| Formula | Space group | Case | Method | Remark | Result |
|---|---|---|---|---|---|
| Ga5P3Se3 | Pm | Te substituting for Se (2-fold site), 1 in 9 | vdW-DF3-opt1 | doubtful: it includes the strain energy of another functional's geometry | substitutional energy 0.66 eV |
| BaH$_{4}$O$_{3}$ | Pmc2$_{1}$ | neutral oxygen vacancy (4-fold site), 32-atom supercell | r²SCAN | - | computed largest E$_{g}$ near the Fermi energy 5.169 eV; computed HOMO-LUMO gap 5.169 eV |
| Fe3ZnC | Pm-3m | - | AM05 | - | near-Fermi-level density of states (DOS, window half-width ≈ 0.4 eV) 0.958 states/eV per atom; spin polarization ratio near the Fermi energy -50.49 %; maximum spin magnetic moment on a single atom 1.471 Bohr magnetons |
| Mo2IrNiGe2 | P-4m2 | (001) surface, 18.9 Å film | HSEsol | - | workfunction 4.22 eV |
| Sc$_{2}$FePt | P4/mmm | - | GGA-PBEsol | without LO-TO splitting | maximum zone-center phonon frequency (no LO-TO splitting) 347 cm⁻¹ |
| UAs2 | P4/nmm | (100) surface, 9.8 Å film | LDA | - | net magnetization 0.47 μB per atom |
| plutonium oxychloride(100) surface | P4/nmm | film 9.8 angstroms in thickness | r²SCAN | - | maximum spin magnetic moment on a single atom 5.053 Bohr magnetons |
| MgCd2SSe2 | Cmc21 | - | HSE06 | - | a 12.75 angstrom; b-axis lattice constant 7.331 angstrom; length of lattice vector c 6.881 angstrom |
| zinc metasilicate | Ibam | substitutional manganese on the zinc site, on 1 of 8 sublattice sites | HSE06 | - | a 9.435 angstrom; b-axis lattice constant 10.91 angstrom; length of lattice vector c 5.481 angstrom; doped-site bond distance d$_{avg}$, averaged over the 4 nearest neighbours 2.014 angstrom; change in cell volume per atom 0.674 % |
| FrKAg$_{2}$Te$_{2}$ | P-3m1 | substitutional bismuth on the tellurium site, on 1 of 8 sublattice sites | BEEF-vdW | doubtful: the moment doesn't fit the electron count, so bands are partly filled on this k-mesh | total spin magnetic moment of the cell 0.556 Bohr magnetons; maximum spin magnetic moment on a single atom 0.114 Bohr magnetons |
| triiron aluminide | Fm-3m | substitutional germanium on the aluminum site, on 1 of 8 sublattice sites | MVS | - | near-Fermi-level density of states (DOS, window half-width ≈ 0.4 eV) 0.731 states/eV per atom; spin polarization ratio near the Fermi energy -55.91 %; maximum spin magnetic moment on a single atom 2.739 Bohr magnetons |
| HgZn$_{3}$S$_{4}$ | Pm | substitutional phosphorus on the sulfur site (site 3 of 4), on 1 of 16 sublattice sites | HSE06 | doubtful: it includes the strain energy of another functional's geometry | substitutional energy 3.00 eV |
| TaNb$_{3}$C$_{5}$ | Cm | - | LDA | - | near-Fermi-level density of states (DOS, window half-width ≈ 0.4 eV) 0.399 states/eV per atom |
| La$_{3}$Bi$_{2}$Se | - | (10-10)-oriented slab, thickness t ≈ 12 Å (ordered-cell indices), Sb substitution at the outermost Bi sites | GGA-PBEsol | - | workfunction 3.12 eV |
| SrAu$_{2}$AgGe(100) surface | Imm2 | film 8.8 angstroms in thickness | AM05 | - | near-Fermi-level density of states (DOS, window half-width ≈ 0.2 eV) 0.378 states/eV per atom |
| HgBi$_{2}$(10-10) surface | P-3m1 | film 7.8 angstroms in thickness | v2-sregTM | - | workfunction 4.18 eV |
| Cu2HgSnSTe3 | Cm | - | HSE06 | - | computed band gap 0.40 eV |
| Y$_{3}$Te$_{2}$S$_{2}$(001) surface | C2/m | film 7.2 angstroms in thickness | GGA-PBEsol | - | near-Fermi-level density of states (DOS, window half-width ≈ 0.2 eV) 0.346 states/eV per atom |
| BaMgH$_{4}$ | Cmcm | substitutional bismuth on the magnesium site, on 1 of 8 sublattice sites | r²SCAN | - | a 4.315 angstrom; b-axis lattice constant 13.65 angstrom; length of lattice vector c 5.763 angstrom; doped-site bond distance d$_{avg}$, averaged over the 6 nearest neighbours 2.293 angstrom; change in cell volume per atom 4.767 % |
| NiAu4Zn3 | P4/mmm | (110) surface, 8.8 Å film | HSE06 | doubtful: it includes the strain energy of another functional's geometry | E$_{surf}$ 0.91 J/m^2 |
| Ta$_{4}$Cr$_{3}$C$_{7}$ | R3 | substitutional hafnium on the tantalum site (site 1 of 2), on 1 of 8 sublattice sites | r²SCAN | - | near-Fermi-level density of states (DOS, window half-width ≈ 0.4 eV) 0.274 states/eV per atom; spin polarization ratio near the Fermi energy 24.67 %; total spin magnetic moment of the cell 14.91 Bohr magnetons; maximum spin magnetic moment on a single atom 2.385 Bohr magnetons |
| Sc$_{2}$Co$_{2}$Si | P-1 | neutral cobalt vacancy, 30-atom supercell | vdW-DF3-opt1 | - | near-Fermi-level density of states (DOS, window half-width ≈ 0.4 eV) 0.850 states/eV per atom |
| SrAuO$_{2}$ | R-3m | - | WC | - | near-Fermi-level density of states (DOS, window half-width ≈ 0.4 eV) 1.092 states/eV per atom |
| BaSr$_{2}$SnN | P2/m | substitutional yttrium on the barium site, on 1 of 6 sublattice sites | r²SCAN | doubtful: it includes the strain energy of another functional's geometry | substitutional energy -1.85 eV |
| ZrIrCu(100) surface | Cmcm | film 8.4 angstroms in thickness | r²SCAN | - | workfunction 4.37 eV |
| AgCu$_{2}$Cl$_{4}$ | P-42m | - | vdW-DF | doubtful: the smearing may have much effect on the result | maximum spin magnetic moment on a single atom 0.002 Bohr magnetons |
| Ga$_{3}$Al$_{2}$P$_{4}$Sb(010) surface | Imm2 | film 7.9 angstroms in thickness | BLYP | - | computed minimum direct band gap 0.907 eV |
| BaCuSi(100) surface | P4/nmm | film 6.2 angstroms in thickness | r²SCAN | - | E$_{surf}$ 0.66 J/m^2 |
| Mn2CoAl | F-43m | Ru substituting for Co, 1 in 8 | HSE06 | doubtful: the moment doesn't fit the electron count, so bands are partly filled on this k-mesh | computed HOMO-LUMO gap 0.000 eV; total spin magnetic moment of the cell 64.25 Bohr magnetons; maximum spin magnetic moment on a single atom 3.781 Bohr magnetons |
| CaSbO$_{4}$(110) surface | P-1 | film 11.4 angstroms in thickness | MACE-MPA-0 (machine-learned potential) | - | E$_{surf}$ 0.71 J/m^2 |
| YScTa$_{2}$Ir$_{4}$SbP$_{3}$ | Pm | - | HSE06 | - | mean interatomic distance between antimony and its 4 nearest neighbouring atoms 2.723 angstrom; mean interatomic distance between phosphorus and its 4 nearest neighbouring atoms 2.591 angstrom |
| YBiO$_{3}$ | R3c | substitutional antimony on the bismuth site, on 1 of 6 sublattice sites | HSE06 | - | substitutional energy -0.20 eV |